First-principles data

GGA-PBEsol run on Co2 F1 P1 in R-3m finished: formation energy = -0.6 eV atom⁻¹
SevenNet-l3i5 (machine-learned potential) run on Li2 Pd1 Se2 in Immm finished: formation energy = -0.8 eV atom⁻¹
PET-OMat-S (machine-learned potential) run on C15 LaIr2 finished: formation energy = -0.7 eV atom⁻¹
r2SCAN meta-GGA run on Ti2Sn2S5Se3 in Pm (remark: doubtful: it includes the strain energy of another functional's geometry) finished: formation energy = -0.9 eV atom⁻¹
RPBE run on Ge1 Li2 Pb1 Se4 in I-4 finished: formation energy = -0.7 eV atom⁻¹
GGA-PBEsol run on Se5 Ta1 V1 in Pm finished: formation energy = -0.3 eV atom⁻¹
GGA-PBEsol run on Ag2 As2 Hg1 S6 Zn1 in P1 finished: formation energy = -0.2 eV atom⁻¹
PET-OMAD-S (machine-learned potential) run on B3 N5 Sb2 in R3m finished: formation energy = 0.0 eV atom⁻¹
PET-OMat-S+D3(BJ) (machine-learned potential) run on Be1 Hg1 Te4 Zn2 in I-42m finished: formation energy = -0.3 eV atom⁻¹
GGA-PBEsol run on La2TiScO6 in R-3 finished: formation energy = -3.5 eV atom⁻¹
PET-OMat-S (machine-learned potential) run on Ag2PbSnS4 in C2/m finished: formation energy = -0.3 eV atom⁻¹
GGA-PBEsol run on SrCa3Zn2As4 in Amm2 finished: formation energy = -0.8 eV atom⁻¹
rSCAN run on Al3 As1 Sb2 in I-4m2 finished: formation energy = -0.4 eV atom⁻¹
DFT-LDA run on As2 B3 In1 N2 in Pmm2 (remark: doubtful: it includes the strain energy of another functional's geometry) finished: formation energy = 0.3 eV atom⁻¹
PBE+U run on Cl1 Gd1 O4 S1 in P2_1/c finished: formation energy = -2.6 eV atom⁻¹
r2SCAN meta-GGA run on Ge4 Ni1 Pt3 Ti4 in R3m finished: formation energy = -0.9 eV atom⁻¹